Computed values

| Compound | Symmetry | Functional | Remark | Formation energy from the elements [eV per atom] |
|---|---|---|---|---|
| Ga3 Rh1 Sr1 | #107 | PBEsol | - | -0.5 |
| Cd1 Cu2 S2 Sn1 Te2 | #5 | MACE-MPA-0 (machine-learned potential) | - | -0.3 |
| barium triselenide | #63 | PET-OMAD-S (machine-learned potential) | - | -1.0 |
| Bi2 Br1 O4 Sc1 | #123 | rMS-RPBEl | - | -1.7 |
| Bi1 Na2 Se1 Te3 Y1 | #6 | r2SCAN+D3(BJ)-ATM | - | -1.2 |
| Cd5 S4 Se2 Sn1 | #164 | HSE06 | - | -0.6 |
| lead(II) zirconate | #167 | LAK | doubtful: it includes the strain energy of another functional's geometry | -2.8 |
| Hf2 S2 Se4 Ti1 | #5 | LDA | doubtful: it includes the strain energy of another functional's geometry | -1.4 |
| Cd5 In2 S8 | #119 | PET-OMAD-S (machine-learned potential) | - | -0.6 |
| Hf2 Ru1 Ta1 | #123 | PBEsol | - | -0.3 |
| Ga3 Lu1 Zn1 | #107 | AM05 | - | -0.3 |
| NaAlS2 | R-3m | HSE06 | - | -1.1 |
| O9 Se4 | #148 | MACE-MPA-0+D3(BJ) (machine-learned potential) | - | -0.7 |
| C3 Ge3 Sn2 | #42 | PBEsol | - | 0.7 |
| Ag4 Si1 | #65 | PBEsol | - | 0.1 |
| ZrNbCN | P4/mmm | PET-OMAD-S (machine-learned potential) | - | -1.3 |